Computed values

r2SCAN-D4//ωB97X-D3(BJ) predicts that the gas-phase abstraction TiCpCl3 + SiH3 → TiCpCl2 + SiH3Cl (remark: the same calculation in ωB97M-V missed its lab check on activation energies) has a doublet TS enthalpy relative to isolated reactants (T = 298 K) of -10.1 kJ mol⁻¹.
DFT (PBEsol) gives wurtzite AlN containing 16.7 at.% lutetium relative to total cations ((0001) film at +3% biaxial strain, one quasi-random Al40Lu8N48 cell, single domain) (remark: not checked against measurements) an e33 of 2.75 C/m2, an e31 of -0.62 C/m2, an e15 of -0.14 C/m2 and an e31,f piezoelectric coefficient of a substrate-clamped film of -2.18 C/m2.
PBEsol + dilute-defect thermodynamics with r2SCAN vibrations gives antisite–interstitial pair (Lu_Al + Al_i) in Al3Lu (Pm-3m, No. 221) (lowest such form found) (remark: not checked against measurements) a log10 of the equilibrium defect concentration per lattice site at 400 °C in the stoichiometric crystal of -22.7, a log₁₀ of the thermal-equilibrium defect concentration per lattice site at 400 °C for an 0.2 at.% Al excess of -29.2 and a log₁₀ of the thermal-equilibrium defect concentration per lattice site at 400 °C for an 0.2 at.% Lu excess of -14.8.
harmonic transition-state theory on RPBE//rev-vdW-DF2 gives SiI* dissociation to I* and Si* on the Mo(321) surface (remark: the saddle is mainly another motion than the bond's breaking) a decadic logarithm of the forward rate coefficient in s⁻¹ at 200 °C of 9.7, a decadic logarithm of the forward rate coefficient in s⁻¹ at 300 °C of 10.2, a decadic logarithm of the forward rate coefficient in s⁻¹ at 400 °C of 10.5 and a log10 of the reverse reaction rate per site in s⁻¹ at unit coverages and 300 °C of -6.6.
r2SCAN on r2SCAN+rVV10 geometries gives an N atom (in C6H16HfN2; bonded to 2 C and Hf) of the adsorbed product of the step O-H* + O-Hf(NEtMe)3* → (O)2Hf(NEtMe)2* + HNEtMe (earlier: Hf(NEtMe)4 binds at O-H and loses NEtMe as HNEtMe) on hydroxylated monoclinic HfO2(001), with 7.6 bridging OH per nm² (coverage 0.95 per nm²) (remark: the product may have lower forms) a Bader effective charge of nitrogen in the ground state of -1.29 e, a final-state partial charge on N from Bader analysis, including the charge of the core hole of -1.21 e and a screening electrons gained by the adsorbate with the core hole (Bader count, which overstates charge transfer) of 0.23.
ωB97M-V without VV10//ωB97X-D3(BJ) gives gaseous MoClBr (name: bromochloromolybdenum) a dipole moment of 2.74 D.
rev-vdW-DF2 predicts that the reaction SiF2I* → SiFI* + F* on Si-terminated MnP-type RhSi(011) (axes b < a < c) (remark: not checked against measurements) has a reaction energy with each species adsorbed separately of -0.39 eV.
r2SCAN+rVV10 gives a Ti atom (in C6H15O3Ti; bonded to 3 O, and to 2 O of the surface) of the adsorbed product of the step O-Ti(OiPr)3* + H2O → O-Ti(OH)(OiPr)2* + iPrOH (earlier: Ti(OiPr)4 binds at O-H and loses OiPr as iPrOH) on hydroxylated anatase TiO2(001) slab with 4.7 terminally bound OH per nm² of surface (coverage 0.78 per nm²) (remark: the real surface's full reconstruction is left out; the product may have lower forms) a Ti-O bond length (min) of 1.76 Å, a maximum Ti–O bond length of 2.03 Å, a closest Ti–O contact distance to the surface of 1.82 Å, a longest Ti–O(surf) bond length of 2.08 Å and a height above the topmost non-hydrogen atom of the adsorbate-free surface of 0.8 Å.
HSE06 on r2SCAN geometries predicts that GaAs (F-43m) with a substitutional oxygen concentration of 1.4×10²¹ cm⁻³ (6.25% of the arsenic sublattice) (periodic array of neutral dopants, at the undoped r2SCAN lattice, no spin-orbit coupling) (remark: not checked against measurements; its carriers are neither clearly free nor bound) has an energy of the L-point electron valley measured from the conduction-band edge, without doping of 0.414 eV.
PBE0-D3(BJ) gives the gas-phase reaction SeH(nPr) → SeH + nPr an interatomic distance from selenium to the carbon atom of the leaving ligand in the reactant of 1.955 Å, a Σ(Wiberg-Mayer bond orders) to the leaving ligand of 1.00, a compliance-based force constant of the bond that breaks of 245 N/m, a total Bader charge of the departing ligand in the reactant complex of -0.03 e and an electronic dissociation energy to unrelaxed fragments of 313 kJ mol⁻¹.
DFT (r2SCAN) predicts that an O atom (neighbours Ga at 1.80 Å (which has 4 O), Ga at 1.97 Å (5 O), In at 2.16 Å (6 O), In at 2.30 Å (5 O); 2.64 Å from the defect) at interstitial H (charge -1; as H on metal; nearest metals In at 1.9 Å, In at 1.9 Å, Ga at 2.7 Å, Ga at 2.8 Å and Ga at 3.3 Å) in amorphous oxide of In and Ga in the atomic ratio 1:2 (remark: not checked against measurements; a learned potential made the glass; usually not the lowest form at this charge; without the cell's charged background, about 0.2 eV higher per unit of positive charge; with the core hole its sign may differ) has a ΔEB(O 1s, initial state) with respect to the pristine-film O average of 0.42 eV and an initial-state O 1s core-level binding energy shift relative to the same atom in the defect-free structure of 0.53 eV.
DFT (r2SCAN) gives an SnS-type monolayer of GeSe (at +2% strain along the zigzag axis with the other axis held, relaxed from a polar start) (remark: not checked against measurements) an in-plane lattice constant along armchair of 4.753 Å, a lattice parameter in the zigzag direction of 3.828 Å, a thickness between the outermost atomic planes of 2.60 Å, an armchair-axis polar displacement δ of the metal atoms of 0.659 Å, an in-plane P_2D of 493 pC/m and a mean effective charge of a metal cation over its polar off-centre shift of 4.2 e.
ωB97M-V//ωB97X-D3(BJ) predicts that gaseous HfCp2F⁻ (singlet, anion of: bis(cyclopentadienyl)fluorohafnium) has an Eel(S = 1) − Eel(S = 0) of 0.44 eV.
LAK on r2SCAN geometries predicts that an O atom (bonded to 3 In and 1 Zn at 2.08 to 2.37 Å) in amorphous multicomponent oxide with In, Ga and Zn cations in a mole ratio of 4:2:3 (defect-free, quenched sample 2) (remark: such values missed their lab check; a learned potential made the glass) has a ¹⁷O quadrupolar coupling constant C_Q of 3.23 MHz.
DFT (r2SCAN) predicts that the Ia-3 phase of In2O3 in which yttrium substitutes for 6.25% of the indium atoms (1.9×10²¹ dopants per cm³) (periodic array of neutral dopants, site beside 6 O, at the undoped r2SCAN lattice, site symmetry 2, no spin-orbit coupling) (remark: not checked against measurements; another form is close in energy, and other methods may prefer it) has a host-band free-carrier count per dopant of 0.00.
rev-vdW-DF2//r2SCAN+rVV10 predicts that the reaction Ga* + 3 F* + Hhfac(g) → Ga vacancy + GaF2(hfac)(g) + HF(g) at a top Ga atom (originally bonded to 3 F and 2 O) on fluorinated β-Ga2O3(010), with 11.6 F per nm² (1.37 nm² cell) (remark: r2SCAN+rVV10 missed its lab check on which materials etch; the surface is metastable, as it has a lower form) has a total reaction energy per atom removed of 3.30 eV.